DFT results

At the DFT-HSE06 level, In_Al in Rh2PtAl (I-4m2) (1 in 8) shows a substitutional energy of 1.3 eV.
At the MACE-MPA-0 (machine-learned potential) level, Li_Ge in A15-type V3Ge (1 in 8) shows a substitutional energy of 2.7 eV.
According to DFT-PBEsol, N_O in Sn2OF5 (C2/m) (1 in 4) (remark: doubtful) has a substitutional energy of 4.5 eV.
According to DFT-HSE06, Ca substituting for Cu in PtCu3 (Pm-3m) (1 in 24) has a substitutional energy of -0.2 eV.
According to DFT-PBEsol, Cr substituting for Ge in PdNiGe (P4/nmm) (1 in 8) has a substitutional energy of 2.8 eV.
At the DFT-PBEsol level, Ni substituting for Si in Y3FeAl3Si2 (P-62m) (1 in 6) shows a substitutional energy of 1.2 eV.
According to DFT-PBEsol, Au_Rh in Zr4RhCu3 (R-3m) (1 in 4) has a substitutional energy of 0.7 eV.
At the DFT (LDA) level, Se_P (6-fold site) in Mo2P3 (P-6m2) (1 in 21) (remark: doubtful: it includes the strain energy of another functional's geometry) shows a substitutional energy of 1.6 eV.
According to DFT-r2SCAN, S_Se in Cu2HgSnSe2Te2 (C2) (1 in 8) has a substitutional energy of -0.1 eV.
According to DFT-PBEsol, Sc_Hf in HfRh3B (Pm-3m) (1 in 7) has a substitutional energy of -0.2 eV.
According to MACE-MPA-0 (machine-learned potential), Ti substituting for Ge in thortveitite-type Sc2Ge2O7 (C2/m) (1 in 6) has a substitutional energy of -4.2 eV.
According to r2SCAN+SOC, Pb_Nb (site 2 of 2) in alpha-Nb2C (Pnma) (1 in 16) has a substitutional energy of 4.3 eV.
According to PET-OMAD-S (machine-learned potential), As_Si in ordered ZrSiTe0.5Se0.5 (P4mm) (1 in 8) (remark: doubtful: it relaxed to a cell whose proportions differ from the given one's by over 8%) has a substitutional energy of -0.2 eV.
According to DFT (LDA), As_Se in Cu2CdSnS2Se2 (C2) (1 in 8) (remark: doubtful: it includes the strain energy of another functional's geometry) has a substitutional energy of 1.0 eV.
According to DFT-r2SCAN, Pd substituting for Ta in TaCo2Al (Fm-3m) (1 in 8) (remark: doubtful) has a substitutional energy of 1.7 eV.
At the optB88-vdW level, Hf substituting for Sc (site 2 of 5) in Mg3Sc12Zr (P4/mmm) (1 in 24) (remark: doubtful: it includes the strain energy of another functional's geometry) shows a substitutional energy of 0.0 eV.
According to DFT-HSE06, N_C (site 1 of 3) in ZrTi5C6 (P-3m1) (1 in 24) has a substitutional energy of -2.3 eV.
According to MS1, Lu_Th in CaLa2ThN4 (I4/mmm) (1 in 4) (remark: doubtful: it includes the strain energy of another functional's geometry) has a substitutional energy of 1.4 eV.
At the r2SCAN+rVV10+SOC level, Cd_Sb (site 4 of 6) in BiInSb6Te12 (P1) (1 in 12) (remark: doubtful: it includes the strain energy of another functional's geometry) shows a substitutional energy of -0.3 eV.
At the DFT-r2SCAN level, Ga_Zn in ordered ZnSnP0.5Sb1.5 (C2) (1 in 8) (remark: doubtful) shows a substitutional energy of 0.4 eV.
At the DFT-HSE06 level, Re substituting for Al in V3Al (Pm-3n) (1 in 8) (remark: doubtful: it includes the strain energy of another functional's geometry) shows a substitutional energy of -1.2 eV.
According to PET-MAD-S 1.6 (machine-learned potential), Zn_Cd (site 2 of 3) in Cd5HgO6 (C2/m) (1 in 15) has a substitutional energy of -0.1 eV.
At the DFT-PBEsol level, Co_Mn in Mn2IrN (P-6m2) (1 in 18) shows a substitutional energy of 0.9 eV.
At the SOGGA11 level, P substituting for O (4-fold site) in Ca2SnO4 (Pbam) (1 in 16) (remark: doubtful: it includes the strain energy of another functional's geometry) shows a substitutional energy of 5.1 eV.
According to DFT-r2SCAN, Mn substituting for Fe in CaFeSbO5 (C2/c) (1 in 4) has a substitutional energy of -0.4 eV.
At the DFT-PBEsol level, Li_Pd in LaPd2Al3 (P6/mmm) (1 in 12) shows a substitutional energy of 1.4 eV.
According to PET-OMat-S+D3(BJ) (machine-learned potential), Sb_Se (site 4 of 5) in ordered HfS0.75Se1.25 (P3m1) (1 in 20) has a substitutional energy of 2.5 eV.
At the SOGGA level, Cl_S (site 1 of 4) in CsCrP2S7 (C2) (1 in 28) (remark: doubtful: it includes the strain energy of another functional's geometry) shows a substitutional energy of 0.5 eV.
According to DFT-HSE06, Cu_Ni in MgNiSi3 (C2/m) (1 in 10) has a substitutional energy of 1.5 eV.
According to DFT-r2SCAN, Au_Pd in LaRhPdGa2 (I-4m2) (1 in 5) has a substitutional energy of 0.7 eV.
At the optB86b-vdW level, S_Se in shandite-type Ni3In2Se2 (1 in 8) (remark: doubtful: it includes the strain energy of another functional's geometry) shows a substitutional energy of -0.6 eV.
At the rev-vdW-DF2 level, Zn_Mg in Mg2TaPt3 (P4/mmm) (1 in 8) (remark: doubtful: it includes the strain energy of another functional's geometry) shows a substitutional energy of 0.4 eV.